Calculated properties

According to DFT-PBE, C1 Hf1 N1 Ti1 in P4/mmm ((001) biaxial strain ε∥ = +0.5%, ordered-cell indexing) has a mean density of states in a window of roughly ±0.4 eV centred on EF of 0.293 states/eV per atom.
According to DFT-PBE, the N5 Nb1 Ti2 Zr2(100) surface in C2/m (13.6 Å thick film) has an average nearest-neighbor distance of 2.101 angstrom, a film thickness (nucleus to nucleus) of 12.29 angstrom and a min. internuclear distance of 1.988 angstrom.